HSE06 ΔSCF on r2SCAN+rVV10 geometries predicts that a C atom (bonded to H and 2 C) of intact adsorbed hexafluoroacetylacetone (enol) on amine-functionalized monoclinic HfO₂(001) bearing 3.8 bridging NH₂ and 3.8 bridging OH groups per square nanometer (at a coverage of 0.95/nm²) (remark: its lab check passed, but had no case like this; the surface is metastable, as it has a lower form; at best metastable, as a reacted form is lower; a bond of the surface opens) has a C 1s core-level binding energy (CLBE, from the surface's pre-adsorption vacuum level, aligned to one measured peak) of 289.11 eV. r2SCAN ΔSCF on r2SCAN+rVV10 geometries gives a C atom (in C2H6Al; bonded to 3 H and Al; C-Al 1.97 Å) of the adsorbed product of the step O-H* + AlMe3 → O-AlMe2* + CH4 on OH-terminated anatase TiO₂(001) (4.7 terminal OH nm⁻²) (at a coverage of 0.78/nm²) (remark: its lab check passed, but had no case like this; the real surface's full reconstruction is left out; the product may have lower forms) a C 1s core-level binding energy (CLBE, from the surface's pre-adsorption vacuum level, aligned to one measured peak) of 288.36 eV. r2SCAN ΔSCF on r2SCAN+rVV10 geometries predicts that a C atom (bonded to 2 C and O) of intact adsorbed phenol on bare Si(100), with buckled dimers (p(2×2)) (coverage 0.85 per nm²) (remark: less sure, as electrons probably drifted into a level that the hole pulls down) has a C 1s core-level binding energy (CLBE, from the surface's pre-adsorption vacuum level, aligned to one measured peak) of 290.78 eV. r2SCAN ΔSCF on r2SCAN+rVV10 geometries predicts that a C atom (in C9H24HfN3; bonded to 2 H, N and C; one of 3 alike) of the adsorbed product of the step O-H* + Hf(NEtMe)4 → O-Hf(NEtMe)3* + HNEtMe on hydroxyl-covered α-Al₂O₃(0001) bearing 5.1 bridging and 5.1 terminal OH per nm² (at a coverage of 0.73/nm²) (remark: its lab check passed, but had no case like this; the product may have lower forms) has a C 1s core-level binding energy (CLBE, from the surface's pre-adsorption vacuum level, aligned to one measured peak) of 290.43 eV. HSE06 ΔSCF on r2SCAN+rVV10 geometries predicts that a C atom (in C4H12HfN2; bonded to 3 H and N; one of 4 alike) of the adsorbed product of the step Hf(NMe2)3* → Hf(NMe2)2* + NMe2* (earlier: Hf(NMe2)4 dissociates at its bond to NMe2) on bare (-111) surface of monoclinic ZrO₂ (at a coverage of 0.75/nm²) (remark: its lab check passed, but had no case like this; the product may have lower forms) has a C 1s core-level binding energy (CLBE, from the surface's pre-adsorption vacuum level, aligned to one measured peak) of 290.92 eV. PBEsol ΔSCF on r2SCAN+rVV10 geometries gives a C atom (in C8H12Pt; bonded to H and 2 C, and to N of the surface) of reacted Pt(MeCp)Me3 (split into C9H15Pt (on N and Si) and H (on N)) on bare β-Si3N4(0001) (coverage 0.67 per nm²) (remark: its lab check passed, but had no case like this; the surface is metastable, as it has a lower form; other products may be lower) a C 1s core-level binding energy (CLBE, from the surface's pre-adsorption vacuum level, aligned to one measured peak) of 291.66 eV. HSE06 ΔSCF on r2SCAN+rVV10 geometries gives a C atom (in C6H18HfN3; bonded to 3 H and N; one of 6 alike) of the adsorbed product of the step O-H* + Hf(NMe2)4 → O-Hf(NMe2)3* + HNMe2 on hydroxylated wurtzite ZnO(10-10) with 3.0 terminal OH, 3.0 bridging OH and 3.0 H₂O per nm² (at a coverage of 0.75/nm²) (remark: its lab check passed, but had no case like this; the product may have lower forms) a C 1s core-level binding energy (CLBE, from the surface's pre-adsorption vacuum level, aligned to one measured peak) of 289.99 eV. PBEsol ΔSCF on r2SCAN+rVV10 geometries gives a C atom (bonded to 3 H and C) of intact adsorbed acetic acid on a-Ta₂O₅ functionalized with OH at 4.7 groups/nm² (at a coverage of 0.79/nm²) (remark: its lab check passed, but had no case like this; one small patch, and a learned potential made the glass; the surface is metastable, as it has a lower form; at best metastable, as a reacted form is lower) a C 1s core-level binding energy (CLBE, from the surface's pre-adsorption vacuum level, aligned to one measured peak) of 290.40 eV. PBEsol ΔSCF on r2SCAN+rVV10 geometries predicts that a C atom (in a molecule with no bond to the surface; bonded to O and 2 C; one of 4 alike) of intact adsorbed Pd(acac)2 on SiO₂(101) (α-cristobalite, single SiOH: 4.9 nm⁻²) (at a coverage of 0.61/nm²) (remark: its lab check passed, but had no case like this) has a C 1s core-level binding energy (CLBE, from the surface's pre-adsorption vacuum level, aligned to one measured peak) of 292.59 eV. HSE06 ΔSCF on r2SCAN+rVV10 geometries gives a C atom (bonded to N and 2 C, and to La of the surface) of intact adsorbed aniline on clean hexagonal La₂O₃(0001) (at a coverage of 0.83/nm²) (remark: its lab check passed, but had no case like this; a little less sure, as it converged slowly) a C 1s core-level binding energy (CLBE, from the surface's pre-adsorption vacuum level, aligned to one measured peak) of 291.09 eV. RPBE ΔSCF on r2SCAN+rVV10 geometries predicts that a C atom (bonded to H and 2 C, and to Mo of the surface; C-C 1.43 to 1.45 Å, C-surface Mo 2.20 Å; one of 2 alike) of intact adsorbed SiPh(OMe)3 on clean (110) surface of molybdenum (at a coverage of 0.65/nm²) (remark: its lab check passed, but had no case like this) has a binding energy of the C 1s photoemission line (zero at the Fermi level, calibrated using one measured line) of 283.99 eV. PBEsol ΔSCF on r2SCAN+rVV10 geometries predicts that a C atom (in C2H6N; bonded to 3 H and N; C-N 1.42 Å) of reacted W(NtBu)2(NMe2)2 (split into C10H24N3W (on Al and N) and C2H6N (on Al)) on clean AlN(10-10) (at a coverage of 0.59/nm²) (remark: its lab check passed, but had no case like this; other products may be lower) has a C 1s core-level binding energy (CLBE, from the surface's pre-adsorption vacuum level, aligned to one measured peak) of 290.49 eV. r2SCAN ΔSCF on r2SCAN+rVV10 geometries gives a C atom (bonded to 3 H and C; one of 4 alike) of intact adsorbed Hf(OEt)4 on bare Ru(0001) (coverage 0.63 per nm²) (remark: its lab check passed, but had no case like this) a binding energy of the C 1s photoemission line (zero at the Fermi level, calibrated using one measured line) of 284.38 eV.